Computed values

ordered Cd0.4Hg0.6S0.6Se0.4 [#166] / PBEsol / density of states within about 0.2 eV of the Fermi energy: 0.361 states/eV per atom
WTaSe4 [#35] / HSE06 / density of states within about 0.2 eV of the Fermi energy: 0.310 states/eV per atom